First-principles data

At the PBEsol level, substitutional Ag on the Cu site (Ag_Cu) (site 3 of 3) in Cu3 Sr5 [Fmmm] (1-in-12 replacement) shows a mean density of states in a window of roughly ±0.4 eV centred on EF of 0.684 states/eV per atom.
At the HSE06 level, Hf3 In1 N2 [P63/mmc] shows a mean density of states in a window of roughly ±0.4 eV centred on EF of 0.344 states/eV per atom.
According to PBEsol, a neutral Cu antisite on the Al site (Cu_Al) in Al1 Cu3 Nb2 [P63/mmc] (supercell size: 36 atoms) has a mean density of states in a window of roughly ±0.4 eV centred on EF of 1.097 states/eV per atom.
According to HISS, a neutral interstitial H atom (H_i) in S3 Se1 Ta1 W1 [Pm] (supercell size: 24 atoms) has a mean density of states in a window of roughly ±0.4 eV centred on EF of 0.231 states/eV per atom.
According to LDA, As4 V1 [C2/c] has a mean density of states in a window of roughly ±0.4 eV centred on EF of 0.500 states/eV per atom.
According to rev-vdW-DF2, Mo1 Nb1 Se4 [C2/m] has a mean density of states in a window of roughly ±0.4 eV centred on EF of 0.585 states/eV per atom.
At the LDA level, substitutional Au on the Ni site (Au_Ni) in Co2 Ni1 Pt3 [P4/mmm] (with 25% gold) shows a mean density of states in a window of roughly ±0.4 eV centred on EF of 1.291 states/eV per atom, a degree of spin polarisation around EF of -36.06 %, a cell spin magnetic moment of 20.05 μ_B and a highest spin magnetic moment among all atomic sites of 1.814 μ_B.
According to r2SCAN, substitutional Mg on the Ta site (Mg_Ta) in L12 TaCo3 (1-in-8 replacement) has a mean density of states in a window of roughly ±0.4 eV centred on EF of 0.959 states/eV per atom.
At the SOGGA level, Hf1 Mg4 Sc6 Zr1 [I4/mmm] shows a mean density of states in a window of roughly ±0.4 eV centred on EF of 1.107 states/eV per atom and a frequency of the highest optical mode at Γ in the computed cell of 260.2 1/cm.
At the BLYP level, N1 O5 V2 W1 [Cm] (middle one of the dopant pairs) shows a mean density of states in a window of roughly ±0.4 eV centred on EF of 0.403 states/eV per atom, a degree of spin polarisation around EF of 85.93 %, a cell spin magnetic moment of 5.957 μ_B and a highest spin magnetic moment among all atomic sites of 1.659 μ_B.
According to BEEF-vdW, substitutional O on the N site (O_N) (site 4 of 5) in C1 Hf8 N5 [P1] (1-in-10 replacement) has a mean density of states in a window of roughly ±0.4 eV centred on EF of 0.461 states/eV per atom.
At the rSCAN level, substitutional Ga on the Al site (Ga_Al) in Al1 C3 Hf2 Ta2 [P63/mmc] (with 25% gallium) shows a mean density of states in a window of roughly ±0.4 eV centred on EF of 0.246 states/eV per atom.
According to HSE06, Y substituting for Nb in AlB2-type NbB2 [P6/mmm] (4.17% Y) has a mean density of states in a window of roughly ±0.4 eV centred on EF of 0.265 states/eV per atom.
At the LDA level, In substituting for Zn in CaCu8Zn4 [C2/m] (1 in 8) shows a mean density of states in a window of roughly ±0.4 eV centred on EF of 0.349 states/eV per atom.
At the HSE03 level, a neutral Sr vacancy defect (Vac_Sr) in Ni3 Pd1 Sn4 Sr2 [P-4m2] (supercell size: 30 atoms) shows a mean density of states in a window of roughly ±0.4 eV centred on EF of 0.502 states/eV per atom.
At the PBEsol level, a neutral Ag vacancy in Rh2AgGa2 [P4/mbm] (30-atom cell) shows a mean density of states in a window of roughly ±0.4 eV centred on EF of 0.375 states/eV per atom.
According to LDA, substitutional Sc on the Ta site (Sc_Ta) (site 1 of 2) in 4Hb-TaSe2 [P63/mmc] (1-in-16 replacement) (remark: doubtful: the cells may differ in a second way, such as a distortion that only some of them made, so their differences needn't come from the stated change) has a mean density of states in a window of roughly ±0.4 eV centred on EF of 0.529 states/eV per atom.
According to r2SCAN, a neutral C vacancy (next to 3 Nb and 3 Ti) in Ta2Nb2TiC5 [R3m] (40-atom cell) has a mean density of states in a window of roughly ±0.4 eV centred on EF of 0.331 states/eV per atom.
At the BEEF-vdW level, substitutional In on the Zn site (In_Zn) in Ni2 Rh1 Sc4 Zn1 [R-3m] (1-in-4 replacement) shows a mean density of states in a window of roughly ±0.4 eV centred on EF of 0.731 states/eV per atom.
According to r2SCAN+rVV10, Ru substituting for Fe in FePd7 [Fm-3m] (1 in 4) has a mean density of states in a window of roughly ±0.4 eV centred on EF of 0.994 states/eV per atom, a degree of spin polarisation around EF of -49.04 %, a cell spin magnetic moment of 24.2 μ_B and a highest spin magnetic moment among all atomic sites of 3.652 μ_B.
At the HSE06 level, a neutral Ta vacancy defect (Vac_Ta) (site 3 of 3) in C6 Nb2 Ta3 Ti1 [P1] (supercell size: 24 atoms) shows a mean density of states in a window of roughly ±0.4 eV centred on EF of 0.218 states/eV per atom.
At the r2SCAN+rVV10 level, the NiAs-type CoSb(11-20) surface (7.6 Å thin film) shows a mean density of states in a window of roughly ±0.4 eV centred on EF of 1.132 states/eV per atom.
At the HSE06 level, Ir1 Ni2 Pd1 Si2 [P4mm] shows a mean density of states in a window of roughly ±0.4 eV centred on EF of 0.264 states/eV per atom.
According to r2SCAN, Ru substituting for In (6-fold site) in In3S4 [I41/amd] (1 in 12) has a mean density of states in a window of roughly ±0.4 eV centred on EF of 0.151 states/eV per atom.